Computed values

According to r²SCAN, an In atom (neighbours O at 2.05, 2.12, 2.13 and 2.42 Å; nearest metal Zn at 2.83 Å; 2.08 Å from the defect) with the most spin in its sphere at an O vacancy (charge +1; the missing O was bonded to 1 In, 1 Ga and 1 Zn; nearest metals Zn at 1.9 Å, In at 2.1 Å, Ga at 2.1 Å, Ga at 3.1 Å and Zn at 3.7 Å) in InGaZnO₄ in a low-density amorphous state at 4.75 g/cm³ (remark: a learned potential made the glass; this form is never the stable one in HSE06) has a local s spin magnetization inside the PAW sphere of 0.150 electrons, a p-projected spin density integrated over the atomic PAW sphere of 0.093 electrons and an on-site d spin population (PAW sphere) of 0.001 electrons.